Crystal & System & Method & Remark & Result \\
\hline
hafnon (HfSiO4) & Si vacancy defect, net magnetization 1 μB (q = -1), 2 μB (q = -2), metastable geometry for q = -2 & HSE06 & one charge is never the lowest (negative U) & charge-state transition level (-2/-1) referenced to the VBM 6.14 eV; charge-state transition level (-2/-1) under the CBM 1.10 eV \\
silver solute at the Σ11[1-10](332) symmetrical tilt grain boundary in face-centered cubic copper & replacing copper 1.4 Å from the grain-boundary plane, one solute atom for every 1.20 nm² & r2SCAN & this method missed its lab check & energy of the segregated solute minus that of the solute on a substitutional site in bulk Cu -0.07 eV \\
amorphous In-Ga oxide (In:Ga = 1:2) & O atom (neighbours Ga at 1.87 Å (which has 4 O), Ga at 1.91 Å (4 O), Ga at 1.98 Å (4 O); H at 2.28 Å; 2.28 Å from the defect) at interstitial H (charge 0; as H on metal; nearest metals Ga at 2.1 Å, Ga at 2.5 Å, In at 2.5 Å, Ga at 2.6 Å and Ga at 3.1 Å) & LAK on r2SCAN geometries & a learned potential made the glass; this form is never the stable one in HSE06 & A_iso(¹⁷O) -37.5 MHz; ¹⁷O hyperfine coupling Axx (smallest-magnitude principal value) -24.9 MHz; oxygen-17 principal hyperfine parameter A of intermediate magnitude -25.2 MHz; largest-magnitude ¹⁷O A-tensor principal component -62.4 MHz \\
gas-phase dissociation Te(NMe2)(OH)⁺ → Te(OH) + NMe2⁺ & - & ωB97M-V//ωB97X-D3(BJ) & not checked against measurements; a ground state's spin is unsure; the ion is taken intact, though it has a lower isomer & energy change on dissociation at 0 K 3.21 eV \\
P_Al at the Σ3 (112)[1-10] STGB in CsCl-type NiAl & solute concentration at the boundary of 1 atom/0.80 nm² & RPBE & not checked against measurements & effect of solute on work of separation, per solute atom, Rice-Wang (positive = cohesion-enhancing, negative = embrittling), ground-state solute site on either fracture surface -1.24 eV \\
gas-phase reaction In(NEtMe)3 + H2S → In(NEtMe)2(SH) + HNEtMe & - & ωB97M-V//PBE0-D3(BJ) & not checked against measurements & reaction enthalpy change, ΔH_rxn (298 K) -82.7 kJ mol⁻¹; ΔG (298 K, 1 bar) -95 kJ mol⁻¹; ΔG (500 K, 1 bar) -104 kJ mol⁻¹; ΔG (700 K, 1 bar) -112 kJ mol⁻¹ \\
SiO2/Si(001) & O atom (bonded to 2 Si at 1.61 to 1.62 Å with an angle of 131°; 3.4 Å from the defect's centre; 1.4 Å into the amorphous SiO2 from the interface) at a Si dangling bond (backed by three Si, a model of the Pb1 centre) (charge 0; spin moment 1 μB; 0.7 Å into the Si from the interface) in a stack & PBEsol ΔSCF on HSE06 geometries & atoms' shifts narrowly missed their lab check; one small model of the interface; the mean of any spin-split line & O 1s core-electron binding energy shift (ΔCEBE), zeroed at the interior average of the amorphous SiO2 film without the defect -0.75 eV \\
the reaction Rh(C2H5)(CO)2* + H* → Rh(CO)2* + C2H6* on Rh(111) & - & harmonic transition-state theory on optB88-vdW//rev-vdW-DF2 & the same calculation in rev-vdW-DF2 missed its lab check on barriers & lg(kf/s⁻¹) at 200 °C, site-normalised, unit coverages 3.6; lg(kf/s⁻¹) at 300 °C, site-normalised, unit coverages 5.6; lg(kf/s⁻¹) at 400 °C, site-normalised, unit coverages 7.0; log10 of the reverse rate constant in s⁻¹ at 300 °C, per site at unit coverages 4.7 \\